Relaxed structures from a DFT study of interstitial Li at the P core of the perfect 60° dislocation in InP (F-43m)

They can include metastable forms and reference structures, such as a clean host or a free molecule. Learned potentials proposed many of the starting structures, and made any amorphous part.

The defect in the dipole's cell (In288LiP288), relaxed in r2SCAN:
577
Lattice="19.6787 -20.5315 -0.9592 23.5939 20.5315 0.4259 0 0 16.707" pbc="T T T"
P 23.932 -3.847 -0.062
In 19.062 -2.977 -0.063
In 26.344 -2.99 -0.057
P 16.718 -3.884 0.043
P 21.713 -7.256 0.127
P 29.089 -7.187 0.138
In 24.12 -6.408 0.093
P 31.574 -3.565 0.093
P 21.511 -17.532 0.216
In 23.967 -16.653 0.211
P 24.134 -14.089 0.228
In 26.581 -13.261 0.231
P 26.643 -10.675 0.192
In 21.779 -9.817 0.203
In 29.076 -9.797 0.22
In 16.912 -6.425 0.212
In 31.517 -6.219 0.195
P 11.412 -0.621 0.235
In 16.805 -16.678 0.275
P 16.949 -14.123 0.342
In 19.344 -13.24 0.268
P 19.379 -10.684 0.266
In 14.624 -9.848 0.403
P 14.553 -7.316 0.414
In 34.198 -2.889 0.415
P 12.245 -10.709 0.539
In 12.061 -3.094 0.451
In 9.826 -6.615 0.645
P 42.126 -0.463 0.591
In 37.465 0.44 0.621
P 34.997 -0.41 0.701
P 7.412 -7.327 0.77
P 9.8 -4.12 0.802
P 38.001 2.961 0.775
In 5.348 -2.935 0.936
In 33.448 4.068 0.945
In 35.858 7.305 0.894
P 33.441 6.575 1.006
P 6.03 -0.447 1.15
In 1.298 0.47 1.117
P 31.091 3.186 1.071
In 31.017 10.686 1.11
In 8.548 0.4 1.197
P 9.21 2.901 1.201
In 28.66 7.355 1.177
P 28.62 9.879 1.21
In 11.795 3.61 1.28
P 11.775 6.252 1.257
P 26.311 6.426 1.304
In 14.19 7.212 1.322
P 14.209 9.824 1.258
P 21.485 9.813 1.343
In 16.645 10.674 1.326
In 23.882 10.694 1.309
P 16.724 13.257 1.33
P 23.948 13.251 1.348
In 26.341 14.151 1.3
P 16.856 2.955 1.438
In 26.448 3.881 1.356
P 19.116 6.39 1.383
In 21.521 7.252 1.37
In 19.17 14.095 1.37
P 19.4 16.658 1.44
P 26.54 16.701 1.398
In 21.853 17.548 1.443
P 14.95 -0.556 1.546
P 24.108 2.96 1.467
In 19.268 3.828 1.468
In 17.3 0.416 1.639
P 22.163 -0.464 1.721
P 29.317 -0.419 1.712
In 24.528 0.427 1.709
P 20.284 -3.851 2.045
In 22.667 -2.99 2.002
In 31.419 0.858 2.023
P 27.676 -3.801 2.067
In 15.51 -3.036 2.119
In 30.12 -2.896 2.12
P 25.375 -7.245 2.192
In 20.492 -6.403 2.21
In 27.797 -6.377 2.209
In 20.351 -16.658 2.31
In 22.938 -13.231 2.318
P 22.991 -10.666 2.294
P 30.278 -10.723 2.318
In 25.414 -9.82 2.274
P 18.112 -7.276 2.301
P 32.73 -7.161 2.306
P 17.932 -17.568 2.355
P 20.522 -14.1 2.351
In 15.805 -13.233 2.442
In 18.191 -9.824 2.359
P 15.808 -10.694 2.479
In 13.361 -6.48 2.515
In 35.201 -6.385 2.456
P 13.217 -3.955 2.523
P 35.392 -3.807 2.51
In 11.049 -9.908 2.643
In 37.905 -2.993 2.573
P 11.014 -7.399 2.715
P 38.557 -0.483 2.703
In 41.005 0.434 2.686
In 34.044 0.685 2.83
In 6.282 -6.443 2.877
In 8.767 -3.175 2.926
In 36.949 3.923 2.876
P 6.369 -3.907 3.003
P 34.556 3.167 3.012
P 37.012 6.45 2.967
In 32.258 7.377 3.11
P 2.439 -0.426 3.195
In 4.904 0.466 3.236
In 29.916 4.05 3.172
P 32.219 9.889 3.182
P 9.518 -0.734 3.296
P 5.473 2.994 3.254
In 7.981 3.801 3.288
P 8.104 6.383 3.285
P 29.868 6.559 3.252
In 10.569 7.19 3.334
In 13.006 10.748 3.332
In 27.444 10.727 3.311
P 13.142 2.85 3.39
P 27.645 3.015 3.449
P 15.454 6.371 3.425
In 25.114 7.283 3.397
P 17.862 9.812 3.42
P 25.067 9.833 3.39
In 20.282 10.669 3.433
P 27.479 13.265 3.375
In 22.777 14.116 3.445
In 13.554 0.278 3.485
In 15.562 3.788 3.5
In 22.898 3.842 3.542
P 22.736 6.396 3.461
In 17.877 7.238 3.462
P 20.362 13.234 3.455
P 23.007 16.672 3.522
In 25.425 17.591 3.498
P 20.517 2.967 3.575
P 18.549 -0.458 3.77
P 25.759 -0.47 3.831
In 20.924 0.426 3.777
In 28.077 0.502 3.763
P 23.931 -3.848 4.115
In 19.059 -2.977 4.113
In 26.343 -2.99 4.12
P 16.717 -3.884 4.228
P 21.713 -7.256 4.305
P 29.09 -7.188 4.314
In 24.12 -6.409 4.27
P 31.574 -3.566 4.27
P 21.512 -17.533 4.392
In 23.968 -16.656 4.385
P 24.136 -14.091 4.405
In 26.582 -13.255 4.409
In 19.344 -13.24 4.445
P 19.379 -10.683 4.443
P 26.643 -10.671 4.371
In 21.779 -9.817 4.381
In 29.078 -9.8 4.393
In 16.911 -6.424 4.391
In 31.518 -6.22 4.37
P 11.412 -0.634 4.43
In 16.806 -16.677 4.453
P 16.949 -14.122 4.52
In 14.623 -9.846 4.579
P 14.551 -7.315 4.589
In 12.06 -3.084 4.638
In 34.198 -2.89 4.591
P 12.244 -10.709 4.715
In 9.823 -6.619 4.823
P 42.133 -0.462 4.766
In 37.463 0.44 4.798
P 7.409 -7.331 4.946
P 34.995 -0.411 4.877
P 9.802 -4.131 4.979
P 38.001 2.961 4.952
In 5.35 -2.933 5.111
In 33.447 4.068 5.122
In 35.857 7.305 5.07
P 31.09 3.186 5.248
P 33.441 6.575 5.182
P 6.033 -0.448 5.324
In 1.309 0.468 5.287
In 31.015 10.684 5.287
In 8.559 0.391 5.351
P 9.211 2.899 5.375
P 11.775 6.258 5.433
In 28.659 7.353 5.354
P 14.21 9.827 5.435
P 28.618 9.878 5.386
In 11.792 3.617 5.455
In 26.448 3.881 5.532
P 26.311 6.425 5.481
In 14.191 7.215 5.497
In 21.522 7.253 5.547
P 21.486 9.814 5.52
In 16.645 10.677 5.503
In 23.883 10.695 5.485
P 16.725 13.259 5.507
P 23.949 13.251 5.525
In 19.171 14.097 5.546
In 26.342 14.152 5.477
P 16.862 2.958 5.617
P 24.108 2.96 5.642
In 19.27 3.827 5.646
P 19.118 6.391 5.559
P 19.402 16.659 5.616
P 26.541 16.701 5.574
In 21.856 17.549 5.619
P 14.925 -0.552 5.667
In 17.269 0.411 5.812
P 22.164 -0.464 5.899
P 29.318 -0.418 5.888
In 24.529 0.427 5.886
P 20.282 -3.85 6.221
P 27.676 -3.801 6.243
In 22.665 -2.99 6.178
In 31.419 0.859 6.201
In 15.502 -3.006 6.294
In 30.12 -2.896 6.297
P 25.375 -7.247 6.37
In 20.49 -6.401 6.387
In 27.797 -6.378 6.385
P 17.934 -17.568 6.531
In 20.353 -16.659 6.487
P 20.522 -14.101 6.527
In 22.939 -13.232 6.494
P 22.992 -10.668 6.47
P 30.278 -10.72 6.495
In 18.189 -9.823 6.536
In 25.415 -9.822 6.454
P 18.111 -7.275 6.48
P 32.73 -7.159 6.483
In 15.804 -13.231 6.619
In 35.201 -6.383 6.632
P 15.806 -10.691 6.657
In 13.362 -6.481 6.693
P 13.223 -3.959 6.701
P 35.391 -3.806 6.687
In 37.905 -2.993 6.748
In 11.049 -9.911 6.82
P 11.016 -7.402 6.891
P 38.557 -0.483 6.878
In 41.005 0.434 6.858
In 34.045 0.685 7.007
In 6.282 -6.442 7.052
In 8.771 -3.175 7.094
In 36.948 3.923 7.053
P 37.012 6.451 7.144
P 6.372 -3.907 7.178
P 34.556 3.167 7.188
In 29.916 4.049 7.349
In 32.258 7.376 7.287
P 2.439 -0.426 7.372
In 4.905 0.465 7.404
P 5.475 2.993 7.431
P 29.867 6.558 7.429
P 32.218 9.888 7.359
P 9.523 -0.734 7.466
In 7.983 3.801 7.456
P 8.104 6.383 7.462
In 10.568 7.194 7.505
In 27.444 10.727 7.487
In 13.006 10.751 7.507
In 13.554 0.267 7.625
P 13.143 2.845 7.561
P 27.644 3.014 7.626
P 15.455 6.372 7.601
P 22.737 6.396 7.637
In 17.878 7.238 7.638
In 25.114 7.283 7.573
P 17.863 9.813 7.596
P 25.067 9.833 7.567
In 20.283 10.669 7.609
P 20.363 13.234 7.631
P 27.48 13.264 7.552
In 22.778 14.116 7.621
In 15.56 3.788 7.672
In 22.901 3.842 7.719
P 23.007 16.672 7.699
In 25.425 17.591 7.673
P 20.521 2.967 7.752
P 18.545 -0.458 7.939
In 28.079 0.501 7.94
P 25.761 -0.47 8.008
In 20.92 0.425 7.951
P 23.932 -3.848 8.291
In 19.055 -2.974 8.289
In 26.344 -2.99 8.296
In 24.12 -6.408 8.446
P 16.711 -3.878 8.4
P 31.574 -3.565 8.447
P 21.714 -7.257 8.48
P 29.09 -7.186 8.491
In 31.517 -6.219 8.547
P 21.515 -17.533 8.57
In 16.805 -16.677 8.628
In 23.973 -16.656 8.561
P 24.136 -14.091 8.583
In 26.584 -13.266 8.59
In 19.344 -13.24 8.621
P 19.379 -10.685 8.619
P 26.644 -10.678 8.55
In 21.779 -9.817 8.557
In 29.076 -9.797 8.568
In 16.908 -6.417 8.567
P 11.416 -0.63 8.604
P 16.949 -14.123 8.696
In 14.622 -9.843 8.758
P 14.55 -7.312 8.77
In 12.064 -3.08 8.807
In 34.198 -2.889 8.768
P 12.245 -10.71 8.892
P 42.126 -0.463 8.941
In 9.825 -6.622 8.997
In 37.465 0.441 8.974
P 7.41 -7.331 9.122
P 9.808 -4.132 9.149
P 34.997 -0.41 9.054
P 38.001 2.961 9.128
In 35.858 7.305 9.248
In 5.348 -2.935 9.283
In 33.447 4.068 9.299
P 31.09 3.186 9.425
P 33.441 6.575 9.359
P 6.031 -0.448 9.499
In 8.555 0.393 9.509
In 1.299 0.469 9.457
P 9.217 2.897 9.546
In 28.659 7.353 9.531
In 31.015 10.683 9.463
In 11.795 3.618 9.616
P 11.776 6.26 9.606
P 14.21 9.829 9.61
P 28.618 9.878 9.563
In 26.448 3.881 9.71
P 19.119 6.391 9.734
P 26.311 6.426 9.658
In 14.192 7.218 9.671
In 21.523 7.254 9.723
P 21.487 9.814 9.696
In 16.646 10.677 9.679
In 23.883 10.695 9.662
P 16.725 13.26 9.683
P 23.949 13.251 9.701
In 19.17 14.097 9.722
In 26.342 14.151 9.653
P 14.925 -0.551 9.835
P 16.868 2.956 9.788
P 24.108 2.96 9.82
In 19.275 3.827 9.822
P 19.399 16.659 9.792
P 26.54 16.701 9.75
In 21.853 17.548 9.793
In 17.272 0.408 9.984
P 22.164 -0.464 10.073
P 29.318 -0.419 10.066
In 24.529 0.427 10.062
P 20.284 -3.852 10.394
P 27.676 -3.801 10.42
In 22.666 -2.99 10.354
In 31.42 0.858 10.376
P 25.375 -7.246 10.546
In 15.505 -3.003 10.47
In 30.121 -2.896 10.473
P 22.991 -10.667 10.647
In 25.413 -9.819 10.628
In 20.491 -6.402 10.562
In 27.797 -6.378 10.562
P 17.932 -17.568 10.707
In 20.35 -16.659 10.661
P 20.521 -14.101 10.704
In 22.937 -13.231 10.67
P 30.276 -10.715 10.67
In 18.19 -9.824 10.711
P 18.112 -7.277 10.652
P 32.73 -7.159 10.66
In 15.804 -13.233 10.795
P 15.807 -10.694 10.832
In 35.202 -6.383 10.809
In 13.36 -6.472 10.872
P 13.219 -3.947 10.882
P 35.392 -3.806 10.863
In 37.905 -2.993 10.926
In 11.05 -9.911 10.997
In 41.006 0.434 11.037
P 11.017 -7.401 11.067
P 38.558 -0.483 11.056
In 6.284 -6.443 11.227
In 34.045 0.685 11.184
In 36.948 3.923 11.23
In 8.78 -3.183 11.26
P 37.012 6.45 11.321
P 6.377 -3.905 11.35
P 34.555 3.167 11.365
P 2.42 -0.427 11.545
In 29.916 4.05 11.525
In 32.258 7.377 11.464
P 32.219 9.89 11.535
P 9.504 -0.727 11.642
In 4.873 0.475 11.554
P 5.482 2.991 11.611
In 8.004 3.775 11.64
P 8.107 6.363 11.646
P 29.868 6.559 11.606
P 13.154 2.864 11.73
In 10.56 7.204 11.666
P 25.067 9.833 11.744
In 27.444 10.727 11.664
In 13.007 10.752 11.683
P 27.48 13.265 11.729
In 13.585 0.29 11.796
P 27.645 3.015 11.803
In 15.58 3.794 11.843
P 15.459 6.376 11.775
P 22.736 6.396 11.814
In 17.883 7.24 11.813
In 25.114 7.283 11.75
P 17.863 9.814 11.773
In 20.283 10.67 11.786
P 20.361 13.234 11.808
In 22.776 14.115 11.797
In 25.418 17.588 11.846
P 20.52 2.966 11.93
In 22.9 3.842 11.897
P 23.002 16.672 11.875
P 18.55 -0.462 12.11
In 20.924 0.425 12.127
In 28.078 0.502 12.117
P 25.76 -0.47 12.185
P 23.932 -3.848 12.468
In 19.061 -2.978 12.463
In 26.344 -2.99 12.473
In 24.12 -6.408 12.622
P 16.719 -3.887 12.568
P 31.574 -3.565 12.624
P 21.511 -17.532 12.745
In 23.966 -16.657 12.736
P 26.643 -10.674 12.724
In 21.778 -9.816 12.733
In 29.075 -9.799 12.748
P 21.713 -7.256 12.657
P 29.09 -7.188 12.668
In 16.913 -6.426 12.741
In 31.518 -6.219 12.725
P 11.425 -0.63 12.732
In 16.805 -16.678 12.805
P 24.136 -14.091 12.758
In 26.581 -13.258 12.762
In 19.343 -13.24 12.797
P 19.379 -10.684 12.795
P 16.948 -14.123 12.872
In 14.623 -9.847 12.932
P 14.552 -7.315 12.943
In 34.198 -2.89 12.945
In 12.067 -3.092 12.999
P 12.244 -10.709 13.07
P 42.129 -0.462 13.12
In 9.827 -6.626 13.173
P 34.997 -0.411 13.231
In 37.465 0.44 13.151
P 7.41 -7.329 13.299
P 9.808 -4.132 13.322
P 38.001 2.96 13.305
In 35.857 7.305 13.425
In 5.333 -2.964 13.455
In 33.447 4.068 13.476
P 33.441 6.575 13.536
In 1.302 0.471 13.642
P 31.09 3.186 13.602
In 31.016 10.685 13.64
P 5.934 -0.455 13.679
In 8.394 0.33 13.653
P 9.24 2.834 13.746
In 28.66 7.354 13.707
P 28.619 9.879 13.74
In 11.845 3.728 13.769
P 11.775 6.316 13.787
P 26.311 6.426 13.835
P 14.212 9.836 13.789
In 23.881 10.692 13.839
In 26.336 14.145 13.829
In 26.449 3.881 13.887
P 19.116 6.388 13.912
In 14.213 7.23 13.85
In 21.52 7.251 13.9
P 21.484 9.812 13.873
In 16.649 10.68 13.857
P 23.944 13.248 13.878
P 16.726 13.262 13.86
In 19.171 14.098 13.9
P 26.524 16.695 13.926
P 14.933 -0.561 14.013
P 16.863 2.948 13.965
P 24.108 2.96 13.997
In 19.272 3.825 14.001
P 19.401 16.659 13.97
In 21.854 17.549 13.972
P 29.318 -0.418 14.242
In 17.282 0.4 14.154
In 24.529 0.427 14.239
P 22.164 -0.464 14.25
In 22.667 -2.99 14.531
P 20.284 -3.851 14.574
P 27.675 -3.801 14.597
In 15.521 -3.018 14.638
In 31.419 0.859 14.554
P 25.375 -7.245 14.723
In 20.492 -6.402 14.739
In 27.797 -6.378 14.74
In 30.12 -2.896 14.651
Li 11.131 0.876 14.75
In 20.35 -16.658 14.84
In 22.937 -13.231 14.846
P 22.991 -10.667 14.823
In 25.413 -9.819 14.805
P 18.113 -7.277 14.83
P 32.729 -7.159 14.837
P 17.932 -17.568 14.884
P 20.521 -14.1 14.88
P 30.276 -10.717 14.851
In 18.191 -9.824 14.888
In 15.805 -13.233 14.972
P 15.807 -10.694 15.009
In 13.364 -6.485 15.046
In 35.201 -6.384 14.987
P 35.391 -3.806 15.041
P 13.234 -3.957 15.058
In 37.905 -2.993 15.103
In 11.05 -9.909 15.175
P 11.016 -7.399 15.246
P 38.557 -0.483 15.233
In 41.005 0.434 15.214
In 6.28 -6.448 15.407
In 8.766 -3.211 15.436
In 34.045 0.685 15.36
In 36.949 3.923 15.407
P 6.362 -3.91 15.531
P 34.556 3.167 15.542
P 37.012 6.45 15.498
In 32.258 7.377 15.641
P 2.423 -0.425 15.731
In 29.916 4.05 15.702
P 32.219 9.89 15.712
P 9.476 -0.744 15.832
In 4.875 0.481 15.791
P 5.474 2.997 15.784
In 7.99 3.785 15.809
P 8.103 6.371 15.812
P 29.868 6.559 15.783
In 27.443 10.725 15.841
P 13.114 2.799 15.903
In 10.558 7.201 15.882
In 25.114 7.282 15.927
P 25.066 9.832 15.921
In 13.007 10.751 15.865
P 27.477 13.263 15.905
P 27.645 3.014 15.98
In 15.556 3.768 16.017
P 15.447 6.355 15.956
P 22.736 6.396 15.991
In 17.874 7.228 15.992
P 17.859 9.805 15.95
In 20.279 10.665 15.963
P 20.36 13.231 15.985
In 22.775 14.113 15.975
In 25.42 17.589 16.031
In 13.701 0.203 16.077
P 20.519 2.966 16.108
In 22.9 3.841 16.074
P 23.003 16.671 16.053
P 18.547 -0.46 16.291
In 20.923 0.424 16.304
In 28.078 0.502 16.294
P 25.76 -0.47 16.362
